Computed values

Formula & Space group & Case & Theory & Remark & Result & expt. \\
\hline
MgBi2F12 & P-1, no. 2 & sheet, 2 layers & DFT (LDA) & - & electron affinity 7.87 eV & - \\
MgZr3Ti2 (110) surface & P4/mmm, no. 123 & 8.5 Å film & DFT-PBEsol & - & work function 3.84 eV & - \\
Y4SbBi3 & P2/c, no. 13 & neutral Y vacancy defect (next to 4 Bi and 2 Sb), 32-atom cell & DFT-HSE06 & - & density of states within about 0.4 eV of the Fermi level 0.256 states/eV per atom & - \\
wurtzite ZnSe & P63mc & C substituting for Se, 1 in 18 & r²SCAN+rVV10 & doubtful: the moment doesn't fit the electron count, so bands are partly filled on this k-mesh & net spin moment of the cell 1.185 μB; largest spin moment on one atom 0.379 μB & - \\
NbMo4 & I4/m, no. 87 & Ta replacing Nb, 1 in 5 & DFT (LDA) & - & density of states within about 0.4 eV of the Fermi level 0.553 states/eV per atom & - \\
CaP & P-62m, no. 189 & As replacing P (site 2 of 2), 1 in 36 & r²SCAN+SOC & - & theoretical widest gap near the Fermi level 0.588 eV; theoretical gap between filled and empty levels 0.588 eV & - \\
CaPt4Ga6 & P-6m2, no. 187 & - & vdW-DF-cx & - & density of states within about 0.4 eV of the Fermi level 0.370 states/eV per atom & - \\
FrZnI3 & Cmc21 & (110) surface, 14.5 Å film & DFT-PBEsol & - & surface energy 0.08 J/m² & - \\
GaAl2C (10-10) surface & P63/mmc, no. 194 & 10.6 Å film & DFT-HSE06 & - & theoretical band gap 0.00 eV & - \\
ScAl2N3 & Cm & Mg substituting for Sc (site 2 of 2), 1 in 6 & DFT-HSE06 & - & theoretical widest gap near the Fermi level 3.989 eV; theoretical gap between filled and empty levels 0.560 eV; net spin moment of the cell 1 μB; largest spin moment on one atom 0.289 μB & - \\
CdO & Fm-3m & - & SOGGA & - & theoretical band gap 0.00 eV & band gap 0.8 eV (rock-salt, 298 K, indirect) \\
rhombohedral Ba2BiTaO6 & - & Na replacing Bi, 1 in 4 & DFT-PBEsol & - & lattice constant a 5.982 Å; lattice constant c 14.54 Å; mean distance from the doped site to its 6 nearest neighbours 2.286 Å; change in volume per atom -3.263 % & - \\
SbAs3 & Fdd2, no. 43 & - & HLE17 & - & density of states within about 0.4 eV of the Fermi level 0.105 states/eV per atom & - \\
ScTiNi (10-10) surface & P-62m, no. 189 & 9.1 Å film & DFT-PBEsol & - & mean distance to the nearest neighbour 2.418 Å; distance between the film's outermost nuclei 7.813 Å; shortest distance between two atoms 2.236 Å & - \\
Ca3Pd & Pnma & (100) surface, 7.7 Å film & DFT-HSE06 & doubtful: it includes the strain energy of another functional's geometry & surface energy 0.60 J/m² & - \\
RuPtO4 (010) surface & P21/c, no. 14 & 6.7 Å film & DFT-PBEsol & - & density of states within about 0.2 eV of the Fermi level 0.825 states/eV per atom & - \\
Nb2Ir2In (100) surface & P4/mbm, no. 127 & 7.7 Å film & BEEF-vdW & - & work function 4.44 eV & - \\
Sr2Pd3InSn4 & P-4m2, no. 115 & neutral Sn vacancy defect (site 3 of 3), 30-atom cell, from the pure elements & DFT-r2SCAN & - & formation energy 1.13 eV & - \\
MnAu2Ag (100) surface & I-4m2, no. 119 & 8.0 Å film & DFT (LDA) & - & theoretical band gap 0.00 eV & - \\
Fe5Co6Si & Immm, no. 71 & neutral Fe vacancy defect (site 2 of 3), 24-atom cell & DFT-HSE06 & - & density of states within about 0.4 eV of the Fermi level 0.234 states/eV per atom; spin polarisation near the Fermi level -3.78 %; net spin moment of the cell 45.99 μB; largest spin moment on one atom 3.247 μB & - \\
YInGeS4 & P21 & neutral In vacancy, 28-atom cell, from the pure elements & PET-MAD-S 1.6 (machine-learned potential) & - & formation energy 1.05 eV & - \\
Ta2Ir2Au & P4/mbm & neutral Ir-on-Ta antisite, 30-atom cell & r²SCAN+D3(BJ)-ATM & - & density of states within about 0.4 eV of the Fermi level 0.529 states/eV per atom & - \\
BaMg6Ag2 & P4/mmm, no. 123 & neutral Mg-on-Ag antisite, 36-atom cell, from the pure elements & SevenNet-0 (machine-learned potential) & - & formation energy 0.48 eV & - \\
Y4N2Te3 (010) surface & C2/m, no. 12 & 8.1 Å film & DFT-r2SCAN & - & mean distance to the nearest neighbour 2.438 Å; distance between the film's outermost nuclei 6.949 Å; shortest distance between two atoms 2.083 Å & - \\